Calculated properties

compound	case	theory	remark	charge state with the lowest formation energy at every Fermi level in the InP gap [e]
In dangling bond (backed by two P and one O) with added OH near the interface of Al2O3 on In-terminated InP(001)	0.4 Å below interface 1 on the InP side, top Al2O3/cation-terminated InP(001) interface	HISS	one site in one model; shallow levels aren't counted; a lower structure may be missing; the passivant also bonds to other atoms	0.00
near-interface oxygen vacancy in the HfO2/In-terminated InP(001) stack	2.1 Å into the amorphous HfO2 from interface 1, the upper cation-terminated (001) face of InP against HfO2, at a site bonded to 3 Hf	HISS	one site in one model; shallow levels aren't counted; includes a wider rearrangement of the stack; a lower structure may be missing	2